* antipolar o-Hf<sub>0.5</sub>Zr<sub>0.5</sub>O<sub>2</sub> (Pbca) with 12.5% Y cation substitution compensated by 3.12% vacancies on the O sublattice, zero stress, one Hf<sub>14</sub>Zr<sub>14</sub>Y<sub>4</sub>O<sub>62</sub> special quasirandom structure (SQS): r2SCAN+rVV10 effective coordination number of Y 6.7, mean bond length of Y 2.283 Å, effective coordination number of Hf 6.6, mean bond length of Hf 2.125 Å, effective coordination number of Zr 6.6, mean bond length of Zr 2.143 Å
* polar orthorhombic (Pca2_1) HfO<sub>2</sub>, Y on 3.12% of cation sites, Sc on 3.12% of cation sites, compensating O vacancies on 1.56% of O sites, zero stress, one Hf<sub>30</sub>YScO<sub>63</sub> special quasirandom structure (SQS): r2SCAN+rVV10 effective coordination number of Y 6.7, mean bond length of Y 2.259 Å, effective coordination number of Hf 6.7, mean bond length of Hf 2.129 Å, effective coordination number of Sc 5.8, mean bond length of Sc 2.115 Å